Simulation summary

ScNbS2Se2 [P3m1, No. 156], neutral Sc vacancy, supercell of 24 atoms by PBE+D3(BJ) → mean outward NN displacement Δr around the defect -0.128 angstrom, maximum host-atom displacement Δr_max 0.565 angstrom